Computed values

Within HSE06 ΔSCF on r2SCAN+rVV10 geometries, a C atom (in C4H13N2OZr; bonded to 3 H and N; one of 4 alike) of the adsorbed product of the step O-Zr(NMe2)3* + H2O → O-Zr(NMe2)2(OH)* + HNMe2 (earlier: Zr(NMe2)4 binds at O-H and loses NMe2 as HNMe2) on hydroxylated monoclinic HfO2(-111), with 2.3 terminal OH and 2.3 bridging OH per nm² (coverage 0.76 per nm²) (remark: not checked against measurements; the product may have lower forms) is found to have a ΔE_B(C 1s) referenced to the mean of 8 C atoms bonded to 3 H and N in gas-phase TDMAZ of -0.58 eV.